Computed values

r2SCAN (VASP, relaxed) run on As-doped a-Ti0.50Si0.50/Si contact sample 10 (dopant on Si site 2, layer 1, coordination: 2 Ti + 2 Si) finished: segregation energy from the bulk = -1.13 eV, shift of the electron barrier = -0.048 eV, volume added by the dopant = -1.82 Å³
r2SCAN (our DFT code, unrelaxed) run on silicon contacted by amorphous Ti0.50Si0.50 (sample 26) with B in place of Si at site 2 of plane 3 (4 neighboring Si atoms) finished: segregation energy from the bulk = -0.95 eV, shift of the electron barrier = 0.343 eV